1. chalcopyrite MgSiAs2 (space group I-42d), Fe substituting for Mg, 1 in 10: PBEsol+SOC net spin magnetic moment per cell 3.997 μ_B, highest spin magnetic moment among all atomic sites 3.158 μ_B, largest single-atom μ$_{orb}$ (magnitude) 0.054 μ_B
2. tetragonal CaCu$_2$As$_2$ (calcium copper arsenide) (space group P4/nmm): SevenNet-0 (machine-learned potential) lowest zone-centre optic mode frequency (negative when imaginary) 40.04 cm^-1
3. Cd5S2SeTe2 (space group Cm), (010) surface, 4.3 Å film: HSE computed min. direct gap 2.872 eV
4. ZrFe10Si2 (space group C2/m): GGA-PBEsol density of electronic states g(E) within roughly 0.4 eV on either side of the Fermi level 1.003 states/eV per atom, spin polarization ratio near the Fermi energy -15.09 %, highest spin magnetic moment among all atomic sites 2.131 μ_B
5. ZrCuAl (space group P-62m), (10-10) surface, 17.0 Å film: r²SCAN density of electronic states g(E) within roughly 0.2 eV on either side of the Fermi level 0.649 states/eV per atom
6. MgPd7As2Te2 (space group I4/mmm), Si substituting for As, 1 in 4: r²SCAN lattice constant a 3.946 Å, c 29.14 Å, mean distance between the dopant and its 5 nearest neighbours 2.360 Å, per-atom volume change ΔV/V$_0$ -0.588 %
7. monoclinic V$_2$TaNb$_2$C$_5$ (vanadium tantalum niobium carbide) (space group C2/m): optB88-vdW density of electronic states g(E) within roughly 0.4 eV on either side of the Fermi level 0.415 states/eV per atom
8. L21 ScCu$_2$Al: SOGGA density of electronic states g(E) within roughly 0.2 eV on either side of the Fermi level 0.387 states/eV per atom, average v$_F$ 5.621 10⁵ m/s
9. orthorhombic Nb$_2$VRu$_6$Zn$_3$ intermetallic (space group Immm): r2SCAN+SOC V/N 14.1 Å^3/atom
10. rhombohedral Mg$_2$AlBiO$_6$ (magnesium aluminum bismuth oxide) (space group R3): r²SCAN lattice constant a 5.159 Å, c 13.78 Å
11. trigonal Cu$_2$FeAlO$_4$ (copper iron aluminum oxide) (space group P$\bar{3}$m1), (10$\bar{1}$0) facet, 12.2 Å thick: PET-OMat-S (machine-learned potential) E$_{surf}$ 0.82 J m-2
12. BaMg5Au2 (space group Immm): optPBE-vdW density of electronic states g(E) within roughly 0.4 eV on either side of the Fermi level 0.565 states/eV per atom
13. hexagonal Pt$_2$Sn$_3$ intermetallic (space group P6$_3$/mmc), lutetium-for-tin substitution (10-fold site), Lu doping level: 16.7%: r2SCAN+SOC density of electronic states g(E) within roughly 0.4 eV on either side of the Fermi level 0.272 states/eV per atom
14. La$_5$FeAg$_2$ intermetallic, (010)-cut slab, ~12 Å thick, indexed on the ordered crystal's axes, outermost La replaced by Y: vdW-DF3-opt1 work function Φ 3.29 eV
15. orthorhombic Ti$_2$WCo$_3$Ge$_3$ (titanium tungsten cobalt germanide) (space group Amm2): optB88-vdW (remark: doubtful: it includes the strain energy of another functional's geometry) formation energy from the elements -0.34 eV atom⁻¹
16. MgTiCu4 (space group P4/mmm), neutral Ti-on-Mg antisite, 24-atom cell: BLYP (remark: doubtful) net spin magnetic moment per cell 1.845 μ_B
17. rhombohedral RbBrCl$_2$ (space group R$\bar{3}$m), iodine-for-bromine substitution, on 1 of 12 sublattice sites: SCAN+rVV10 (remark: doubtful: it includes the strain energy of another functional's geometry) substitutional energy -0.20 eV
18. monoclinic K$_2$CdSbH(1 0 0) surface (space group P2$_1$/m), 14.1 Å thick: vdW-DF2 VBM depth below vacuum 2.66 eV
19. tetragonal Y$_2$ZrPd$_9$ intermetallic (space group P4/mmm), platinum-for-palladium substitution (site 4 of 4), on 1 of 18 sublattice sites: v2-sregTM density of electronic states g(E) within roughly 0.4 eV on either side of the Fermi level 0.421 states/eV per atom
20. tetragonal YPd$_4$Sb$_2$ (yttrium palladium antimonide) (space group P4$_2$/mnm), neutral yttrium-on-antimony antisite, 28-atom host supercell: r²SCAN average outward displacement of the defect's nearest neighbors 0.045 Å, maximum host-atom displacement Δr$_{max}$ 0.393 Å
21. trigonal NaPdO$_6$I(11$\bar{2}$0) surface (space group P312), 7.7 Å thick: r²SCAN E$_{surf}$ 1.55 J m-2
22. orthorhombic CsNa$_2$F$_3$ (cesium sodium fluoride) (space group Immm), (0 1 0) facet, 9.1 Å thick: r2SCAN+SOC electron affinity (EA) 0.55 eV
23. rhombohedral Y$_8$As$_4$P$_3$S (space group R$\bar{3}$m), neutral yttrium vacancy (next to 3 As, 2 P and 1 S), 32-site supercell, all Δμ = 0 relative to the elemental phases: r2SCAN+SOC (remark: doubtful: it includes the strain energy of another functional's geometry) E$_{form}$ 5.79 eV
24. LaInAl (space group Pnma), neutral Al vacancy, 24-atom cell: HSE density of electronic states g(E) within roughly 0.4 eV on either side of the Fermi level 0.571 states/eV per atom
25. tetragonal WCr$_2$ intermetallic (space group I4/mmm), (0 0 1) facet, 4.4 Å thick: GGA-PBEsol total magnetic moment per atom 1.67 Bohr magnetons per atom
26. tetragonal YFePdSi$_2$ (yttrium iron palladium silicide) (space group I$\bar{4}$m2): GGA-PBEsol bulk modulus 154 GPa
27. orthorhombic ordered BaIn$_{2.5}$Ga$_{1.5}$ (space group C222), cadmium-for-indium substitution (site 2 of 4), on 1 of 15 sublattice sites: HSE density of electronic states g(E) within roughly 0.4 eV on either side of the Fermi level 0.247 states/eV per atom
28. rhombohedral Ca$_2$PtAl$_3$ intermetallic (space group R$\bar{3}$m), magnesium-for-calcium substitution, Mg doping level: 6.25%: HSE12s density of electronic states g(E) within roughly 0.4 eV on either side of the Fermi level 0.368 states/eV per atom
29. VTaO4 (space group P2/c), neutral V vacancy, 24-atom cell: HSE computed energy gap between occupied and unoccupied states 2.182 eV, net spin magnetic moment per cell 3 μ_B, highest spin magnetic moment among all atomic sites 0.859 μ_B
30. cubic cobalt phosphosulphide (CoPS) (space group P2$_1$3), oxygen-for-sulfur substitution, on 1 of 8 sublattice sites: r²SCAN lattice constant a 5.369 Å, mean distance between the dopant and its 4 nearest neighbours 2.156 Å, per-atom volume change ΔV/V$_0$ -1.984 %
31. tetragonal SrRh$_4$P$_3$ (strontium rhodium phosphide) (space group P4/mmm), neutral rhodium vacancy, 32-site supercell, all Δμ = 0 relative to the elemental phases: GGA-PBEsol E$_{form}$ 2.11 eV
32. rhombohedral Cs$_2$NaVF$_6$ (cesium sodium vanadium fluoride) (space group R$\bar{3}$m), neutral vanadium vacancy (site 2 of 2), 40-atom host supercell: PBEsol+DMFT maximum dynamically screened moment of a d shell in the paramagnetic state 1.952 μ_B, largest instantaneous d-shell magnetic moment 2.109 μ_B